DFT results

[PBEsol] Ag2ScYS4 in #35: bulk modulus = 75 GPa
[PBEsol] MgCd3S4 in P-43m: bulk modulus = 60 GPa
[PET-MAD-S 1.6 (machine-learned potential)] Ga4InP2Sb3 in #160: bulk modulus = 56 GPa
[PBEsol] AgLu2Mg in #225: bulk modulus = 63 GPa
[PET-OMat-S+D3(BJ) (machine-learned potential)] Ga2In2Te3Se3 in #8: bulk modulus = 31 GPa
[rVV10] NiPTe in #156: bulk modulus = 57 GPa
[PBEsol] SnSi7C8 in P-4m2: bulk modulus = 209 GPa
[MACE-MPA-0 (machine-learned potential)] CdSnPAs in R3m: bulk modulus = 45 GPa
[r2SCAN] Ba2La2O5 in C2/m: bulk modulus = 93 GPa
[PBEsol] Sc8Si5C in #82: bulk modulus = 90 GPa
[MACE-MPA-0 (machine-learned potential)] Cd3SbBrCl2 in #6: bulk modulus = 12 GPa
[PBEsol] AlMnAgTe3 in #8 (remark: not the ground state): bulk modulus = 47 GPa
[rev-vdW-DF2] Na2CaS2 in #164: bulk modulus = 40 GPa
[r2SCAN] InAg5F8 in #12: bulk modulus = 47 GPa
[PET-OMAD-S (machine-learned potential)] Zn2Mg3O5 in #166: bulk modulus = 174 GPa
[r2SCAN] PdTa8 in #139: bulk modulus = 207 GPa
[r²SCAN+rVV10] Ga2SnSiSe2 in R3m: bulk modulus = 36 GPa
[PBEsol] RuMn2Si in #47 (remark: doubtful): bulk modulus = 240 GPa
[PET-OMat-S+D3(BJ) (machine-learned potential)] Al2Ga2In3P7 in #160: bulk modulus = 75 GPa
[PET-OMat-S (machine-learned potential)] Mg2NaCsSb2 in #99: bulk modulus = 15 GPa
[PET-MAD-S 1.6 (machine-learned potential)] InSc2Y3N6 in #12: bulk modulus = 167 GPa
[PBEsol] In5P3Sb2 in #44: bulk modulus = 55 GPa
[HSE06] Mo3As2P in #190: bulk modulus = 224 GPa
[PBEsol] GaCsSe2 in #5: bulk modulus = 12 GPa